compound	symmetry	theory	computed electronic band gap [eV]
Ga2AlAs3	Imm2	r2SCAN	1.47